Compound, Case, Method, Remark, "Mean reaction energy per adsorbate for forming the adlayer from CH₄(g) and H₂(g), at 5.0 nm⁻² [eV]"
C overlayer of adatoms on Al-terminated Ni₂Al₃(101̄1), lateral cell area: 1.21 nm², optB88-vdW//rev-vdW-DF2, not checked against measurements; lies above a mixture of thinner and denser layers in rev-vdW-DF2, 1.60